Computed values

* polar Pca2₁ phase of Hf0.5Zr0.5O2 with 6.25 cat.% La and compensating vacancies on 1.56% of O sites, (001) layer strained biaxially by -1%, random alloy modelled by a single Hf15Zr15La2O63 SQS, no domain walls, long axis as 1 and polarization direction as 3, fluorite taken as the nonpolar reference: GGA-PBEsol (remark: not checked against measurements) piezoelectric stress coefficient e33 -1.20 C/m2, piezoelectric stress coefficient e31 -1.11 C/m2, piezoelectric stress coefficient e32 -1.61 C/m2, piezoelectric stress coefficient e15 -0.15 C/m2, piezoelectric stress coefficient e24 0.74 C/m2
* B-substituted wurtzite AlN (6.25% cation-site substitution), zero stress, one Al45B3N48 special quasirandom structure (SQS), single-domain: GGA-PBEsol (remark: not checked against measurements) piezoelectric stress coefficient e33 1.53 C/m2, piezoelectric stress coefficient e31 -0.61 C/m2, piezoelectric stress coefficient e15 -0.30 C/m2, clamped-film piezoelectric coefficient e31,f -1.07 C/m2
* polar orthorhombic (Pca21) Hf0.5Zr0.5O2 with Ba on 3.12% of the cation sites and compensating vacancies on 1.56% of the O sites, (001) film at -3% biaxial strain, one quasi-random Zr16Hf15BaO63 cell, single domain, axis 1 the long one and 3 along the polarization as counted from fluorite: GGA-PBEsol (remark: not checked against measurements; functionals disagree widely) piezoelectric stress coefficient e33 -0.62 C/m2
* wurtzite AlN co-doped with B (16.7% of cation sites) and Y (16.7% of cation sites), zero stress, one Al32B8Y8N48 special quasirandom structure (SQS), single-domain: HSE (remark: not checked against measurements) piezoelectric stress coefficient e33 1.86 C/m2, piezoelectric stress coefficient e31 -0.49 C/m2, piezoelectric stress coefficient e15 -0.37 C/m2, clamped-film piezoelectric coefficient e31,f -1.22 C/m2